4H-tin disulfide in P63mc, #186; PBE+D3(BJ); calculated smallest valence-to-conduction band gap at the same k-point 1.429 eV; vs measured: SnS2 (CdI2 type (C6), P-3m1): smallest direct gap = 2.88 eV (direct transition, optical absorption)
rhombohedral Mg3Zn2O5 in R-3m, #166, point defect Va_Zn^{×}, cell size N_atoms = 40; DFT (PBE); total magnetic moment per cell 1.984 μB; maximum site-projected spin moment 0.209 μB